GGA-PBEsol gives ordered Al0.5In0.5O (space group I4mm, #107) (under uniaxial strain of -1% in the [110] direction) (remark: without LO-TO splitting) a top zone-centre optical mode of 639 cm-1.
GGA-PBEsol predicts that Hf2Ti2CN3 (space group Cmmm) (remark: without LO-TO splitting) has a top zone-centre optical mode of 735 cm-1.
r²SCAN predicts that ordered PbGe0.2Sn0.8 (space group I-4m2, #119) (pressurized to 4 GPa) (remark: without LO-TO splitting) has a top zone-centre optical mode of 194 cm-1.
PET-OMAD-S (machine-learned potential) predicts that ordered LaAs0.75Sb0.25 (space group Cmmm, #65) (remark: without LO-TO splitting) has a top zone-centre optical mode of 158 cm-1.